Simulation summary

AlHf3CN (space group P-3m1) was studied in r²SCAN, where its occupation n_2p per N atom equals 4.1 and its DOS-weighted average of E − EF over occupied N 2p states equals -5.64 eV.
Within r²SCAN, CuZr4C2N (space group R-3m) is found to have an occupation n_2p per N atom of 4.2 and a DOS-weighted average of E − EF over occupied N 2p states of -4.58 eV.
Within r²SCAN, Cu5Pd5Y2 (space group Pmmm) is found to have an occupation n_4d per Y atom of 1.9, a DOS-weighted average of E − EF over occupied Y 4d states of -2.97 eV, an occupation n_4d per Pd atom of 9.4, a DOS-weighted average of E − EF over occupied Pd 4d states of -3.12 eV, an occupation n_3d per Cu atom of 9.8 and a DOS-weighted average of E − EF over occupied Cu 3d states of -2.77 eV.
Sc3AuGa2 (space group P4/mmm) was studied in r²SCAN, where its occupation n_4p per Ga atom equals 2.5 and its DOS-weighted average of E − EF over occupied Ga 4p states equals -2.75 eV.
C19H18O3 (space group Cc) was studied in r2SCAN+rVV10, where its occupation n_2p per C atom equals 2.8, its occupied C 2p band center relative to the valence band maximum equals -5.39 eV, its occupation n_1s per H atom equals 0.7, its occupied H 1s band center relative to the valence band maximum equals -5.98 eV, its occupation n_2p per O atom equals 4.2 and its occupied O 2p band center relative to the valence band maximum equals -5.00 eV.
KMg3PdAs3O12 (space group C2/c) was studied in r²SCAN, where its occupation n_4p per As atom equals 1.2, its occupied As 4p band center relative to the valence band maximum equals -6.44 eV, its occupation n_2p per O atom equals 5.1 and its occupied O 2p band center relative to the valence band maximum equals -4.17 eV.
Within r²SCAN, Hf2MgSc4 (space group R-3m) is found to have an occupation n_3d per Sc atom of 1.9, a DOS-weighted average of E − EF over occupied Sc 3d states of -0.90 eV, an occupation n_5d per Hf atom of 3.1 and a DOS-weighted average of E − EF over occupied Hf 5d states of -1.52 eV.
Within r²SCAN, ZrGe2O6 (space group C2/c) is found to have an occupation n_2p per O atom of 5.0 and an occupied O 2p band center relative to the valence band maximum of -1.96 eV.
C8H20N14Ni (space group P-1) was studied in r2SCAN+rVV10, where its occupation n_3d per Ni atom equals 8.3, its occupied Ni 3d band center relative to the valence band maximum equals -1.80 eV, its occupation n_2p per C atom equals 2.6, its occupied C 2p band center relative to the valence band maximum equals -5.81 eV, its occupation n_2p per N atom equals 3.3 and its occupied N 2p band center relative to the valence band maximum equals -5.32 eV.
NaCu2NbS4 (space group Ama2) was studied in r²SCAN, where its occupation n_3d per Cu atom equals 9.6, its occupied Cu 3d band center relative to the valence band maximum equals -2.12 eV, its occupation n_4d per Nb atom equals 4.1, its occupation n_3p per S atom equals 4.7 and its occupied S 3p band center relative to the valence band maximum equals -3.06 eV.
Ca4Ni13C4 (space group Cmmm) was studied in r²SCAN, where its occupation n_3d per Ni atom equals 8.9, its DOS-weighted average of E − EF over occupied Ni 3d states equals -1.86 eV, its occupation n_2p per C atom equals 3.6 and its DOS-weighted average of E − EF over occupied C 2p states equals -5.22 eV.
Within r2SCAN+U, Ga2MnO4 (space group Fd-3m) is found to have an occupation n_2p per O atom of 5.0 and an occupied O 2p band center relative to the valence band maximum of -3.46 eV.
Pd7InSn2 (space group I4/mmm) was studied in r²SCAN, where its occupation n_5s per Sn atom equals 1.4, its DOS-weighted average of E − EF over occupied Sn 5s states equals -7.96 eV, its occupation n_5p per Sn atom equals 2.5 and its DOS-weighted average of E − EF over occupied Sn 5p states equals -3.58 eV.
Within r²SCAN, La4RuCu (space group C2/c) is found to have an occupation n_5d per La atom of 2.2, a DOS-weighted average of E − EF over occupied La 5d states of -1.58 eV, an occupation n_4f per La atom of 0.2, a DOS-weighted average of E − EF over occupied La 4f states of -1.70 eV, an occupation n_4d per Ru atom of 7.3 and a DOS-weighted average of E − EF over occupied Ru 4d states of -2.34 eV.
La4Rh2In5 (space group P2/m) was studied in r²SCAN, where its occupation n_5d per La atom equals 2.1, its DOS-weighted average of E − EF over occupied La 5d states equals -2.15 eV, its occupation n_4f per La atom equals 0.2, its DOS-weighted average of E − EF over occupied La 4f states equals -1.58 eV, its occupation n_4d per Rh atom equals 8.4 and its DOS-weighted average of E − EF over occupied Rh 4d states equals -2.39 eV.
Within r²SCAN, V2NaK3O7 (space group C2/m) is found to have an occupation n_3p per K atom of 6.0, an occupied K 3p band center relative to the valence band maximum of -11.39 eV, an occupation n_3d per V atom of 3.0, an occupied V 3d band center relative to the valence band maximum of -2.71 eV, an occupation n_2p per O atom of 4.9 and an occupied O 2p band center relative to the valence band maximum of -1.66 eV.